First-principles data

PBEsol run on ordered Hf0.5Zr0.5Co2 (F-43m) finished: Poisson's ratio (Voigt–Reuss–Hill average) = 0.292, longitudinal sound velocity vl (polycrystalline) = 5.716 km s⁻¹, speed of sound (shear waves, polycrystal) = 3.096 km s⁻¹, Debye characteristic temperature from elastic data = 437.2 K
MEAM (force field) run on L12 TiPd3 (Pm-3m), +1% biaxial strain in the (001) plane finished: lowest zone-center optical phonon frequency (negative if imaginary) = 127.1 cm^-1
PET-OMat-S (machine-learned potential) run on L21 GdInPd2 (remark: without LO-TO splitting) finished: maximum zone-center phonon frequency (no LO-TO splitting) = 128 cm^-1
PBEsol run on Pd5Zn (P-62m) finished: volume = 14.4 Å³ per atom
r2SCAN run on Al3LaNi2 (P6/mmm) finished: density = 5.557 g/cc, average nearest-neighbor distance ⟨dNN⟩ = 2.637 Å, cell parameter a = 5.371 Å, lattice parameter c = 4.034 Å, Ni-site bond length averaged over the 6 nearest neighbours = 2.544 Å
PBEsol run on ordered Ag2S0.5Se0.5 (P4mm) (remark: without LO-TO splitting) finished: maximum zone-center phonon frequency (no LO-TO splitting) = 283 cm^-1
PBEsol run on O2SScY (P4mm) finished: E_form = -3.17 eV per atom
evGW0@r2SCAN run on HfSiO4 (hafnium(IV) silicate) (P63mc), lattice parameters set to TiSiO4 values finished: computed minimum vertical band gap = 7.593 eV
HSE06 run on TaPd6Al (P4/mmm) finished: K0 = 198 GPa
WC run on AlMgZn (P-62m) finished: near-Fermi-level density of states (DOS, window half-width ≈ 0.2 eV) = 0.342 states/eV per atom
PBEsol run on IrTe2Tl (P-3m1) finished: Debye characteristic temperature from elastic data = 170.3 K
HSE06 run on Sc5C3N (P63mc) finished: volume = 15.5 Å³ per atom
r2SCAN run on Al6CuRh (P4/mmm) finished: volume = 14.5 Å³ per atom
bond-order (force field) run on ordered Cd0.75Zn0.25Te (Amm2), +3% axial strain along [100] at fixed cross-section finished: strain energy = 5.813 meV atom⁻¹, axial stress under uniaxial loading (tensile positive) = 1.895 GPa
r2SCAN+rVV10 run on VMoS4 (Amm2), on the lattice of WMoS4 finished: near-Fermi-level density of states (DOS, window half-width ≈ 0.2 eV) = 0.463 states/eV per atom
HSE06 run on CdPtRhZn (Pmmm), lattice parameters set to RhPtZnIn values finished: near-Fermi-level density of states (DOS, window half-width ≈ 0.2 eV) = 0.330 states/eV per atom